Computed values

With r2SCAN, we obtain for Si at the Cu Σ3 (112)[1-10] symmetric tilt GB (fcc) (solute replacing Cu at 3.0 Å from the GB plane, coverage of 1 atom per 0.63 nm²) (remark: this method missed its lab check) an E_seg relative to a substitutional site in bulk Cu (negative if bound) of -0.11 eV.